Computed values

ordered GeS₀.₂₅Se₀.₅Te₀.₂₅ (space group Pm), under biaxial strain of -1% in the (001) plane
functional: rev-vdW-DF2
calculated VBM–CBM gap: 0.5 eV

AlCsSeTe (space group Fmmm)
functional: PBE
formation enthalpy: -0.9 eV/atom

NiPd₃Co₃Fe₇ (space group P4mm), under biaxial strain of +1.2% in the (001) plane
functional: MACE-MPA-0 (machine-learned potential)
energy relative to the unstrained structure: 1.024 meV/atom
direction-averaged in-plane stress σip (positive for tension): 1.083 GPa

Ni₂₀Nb₃C₆ (space group Fm3̄m)
functional: PBE
average volume per atom: 10 Å3/atom

VKF₅ (space group Pmc2₁)
functional: PBE+U
maximum local spin moment: 0.990 Bohr magnetons

ZnMg₅O₆ (space group P2/m), -1.2% uniaxial strain parallel to [001]
functional: PBE
unit-cell edge length a: 5.230 Å
length of lattice vector b: 3.022 Å
unit-cell parameter c: 7.292 Å
crystallographic density Dx: 4.075 g/cm3
average nearest-neighbor distance: 2.115 Å
shortest Mg–neighbor distance in the first coordination shell: 2.106 Å

ordered Ta₀.₅Nb₀.₅P (space group P6̄m2), under biaxial strain of +2.25% in the (0001) plane
functional: LDA
avg. Fermi velocity vF: 3.464 10⁵ m/s

Al₂AsPO₈ (space group P222), under biaxial strain of -0.8% in the (100) plane
functional: PBE+D3(BJ)
average volume per atom: 14 Å3/atom